FeCoPtAu5 [Pmm2] / WC / net magnetic moment μ 0.63 μ_B/atom
tetragonal AuNa2K3O2Te [No. 115], (001)-plane biaxial strain: -2% / DFT (r2SCAN) / mh* (harmonic average over directions) 1.463 m_e / strain energy per atom 3.955 meV per atom / half-trace of the in-plane stress tensor (compression negative) -1.230 GPa
L10 CuAu [No. 123] / HSEsol (remark: doubtful) / mean Fermi velocity ⟨vF⟩ 11.02 10⁵ m/s
SrIr3In2 [P6/mmm] / DFT-PBEsol / E_form -0.13 eV/atom